{"compound": "La2Pd4Ge3Si", "space_group": "P-4m2", "system": "neutral Ge vacancy (VGe) (5-fold site), 30-atom simulation cell", "method": "r2SCAN+SOC", "density of states within about 0.4 eV of the Fermi energy [states/eV per atom]": 0.514}